Simulation summary

We ran r2SCAN-D4/SMD//B3LYP-D4 with 12 explicit outer waters on the aqueous equilibrium [Pt(NO3)(H2O)3]⁺ ⇌ [Pt(NO3)(OH)(H2O)2] + H⁺ (ligand, in any protonation state: nitrate) (remark: the same calculation in ωB97M-V/SMD missed its lab check; the method's mean absolute error on like measurements is 2.6 log units) and found that its pKa (25 °C) is -0.9.